According to B3LYP-D4/C-PCM with 12 explicit outer waters, aqueous-phase [Mn(HO2)(H2O)5]2+ (octahedral, quintet, ligand bound by 1 O, protonated at O; ligand, in any protonation state: peroxide) (remark: spin-contaminated) has an average Mn–O(ligand) bond length of 1.850 Å, a mean Mn–O(H2O) bond length of 2.116 Å, a count of donated hydrogen bonds to outer-sphere water of 11 and a number of solute–outer water hydrogen bonds with the solute as acceptor of 2.